Calculated properties

tetragonal Mn-Fe-Ni compound Mn5Fe2Ni3 (P4/mmm, no. 123)
functional: r2SCAN
remark: doubtful: it relaxed to a cell whose proportions differ from the given one's by over 8%
density of states within about 0.2 eV of the Fermi level: 0.452 states/eV per atom
spin polarisation near the Fermi level: -43.96 %
largest spin moment on one atom: 3.754 μB

CoPdNi2 (P4/mmm)
functional: PBEsol
density of states within about 0.2 eV of the Fermi level: 1.070 states/eV per atom
mean Fermi velocity: 3.189 10⁵ m/s
spin polarisation near the Fermi level: -64.34 %
shear modulus (Hill average): 97.66 GPa
Young's modulus (Hill average): 255.7 GPa
elastic constant C11: 387.2 GPa

hexagonal Y-Cu-Zn compound YCuZn(10-10) (P-62m, no. 189), 6.1 Å slab
functional: r2SCAN
density of states within about 0.2 eV of the Fermi level: 0.891 states/eV per atom

orthorhombic Ti3GaO (titanium gallium oxide) (Cmcm, no. 63)
functional: HSE06
density of states within about 0.2 eV of the Fermi level: 0.490 states/eV per atom

TiTa2Nb6 (C2/m)
functional: r2SCAN
density of states within about 0.2 eV of the Fermi level: 1.383 states/eV per atom

cubic Cs2TaI6 (cesium tantalum iodide) (Fm-3m, no. 225), (111) slab, 19.7 Å slab
functional: optPBE-vdW
density of states within about 0.2 eV of the Fermi level: 1.122 states/eV per atom

rhombohedral YAgAl4Ge2 (yttrium silver aluminum germanide) (R-3m, no. 166), (10-10) slab, 4.9 Å slab
functional: r2SCAN
density of states within about 0.2 eV of the Fermi level: 0.582 states/eV per atom

cubic Mg-La-Ag-In compound MgLaAgIn(110) (F-43m, no. 216), 10.3 Å slab
functional: r2SCAN
remark: doubtful
density of states within about 0.2 eV of the Fermi level: 0.605 states/eV per atom